{"compound": "BaPtSi3", "space_group": "I4mm", "system": "point defect Sr(Ba), substituted fraction x = 1/5", "method": "revPBE", "remark": "doubtful: it includes the strain energy of another functional's geometry", "ΔE_sub [eV]": -0.10}
{"compound": "RhCuAl4", "space_group": "I422", "system": "(100) surface plane, film 12.0 angstroms in thickness", "method": "PBE", "workfunction [eV]": 4.37}
{"compound": "Sc3In2N5", "space_group": "Immm", "system": "(010) surface, 4.6 Å film", "method": "PBE", "conduction band minimum below the vacuum level [eV]": 2.98}
{"compound": "ordered ZnS0.6Se0.4", "space_group": "Cm", "method": "HSE06@PBE", "calculated maximum bandgap in the neighbourhood of the Fermi energy [eV]": 2.433, "calculated energy gap between occupied and unoccupied states [eV]": 2.433}
{"compound": "SnGe2Si7C2", "space_group": "Cm", "method": "PET-OMat-S (machine-learned potential)", "volume [Å³ per atom]": 18.0}
{"compound": "sudburyite (PdSb)", "space_group": "P63/mmc", "system": "(11-20) surface plane, film 8.1 angstroms in thickness", "method": "LDA", "mean density of states in a window of roughly ±0.2 eV centred on E_F [states/eV per atom]": 0.486}
{"compound": "PdPt3Ge2Si2", "space_group": "Pm", "method": "PBE", "remark": "doubtful: it includes the strain energy of another functional's geometry", "formation energy from the elements [eV atom⁻¹]": -0.51}
{"compound": "In2GaSb3", "space_group": "P3m1", "system": "neutral point defect v(Sb) (next to 4 In), cell size N_atoms = 24", "method": "RPBE", "remark": "doubtful", "mean density of states in a window of roughly ±0.4 eV centred on E_F [states/eV per atom]": 0.171}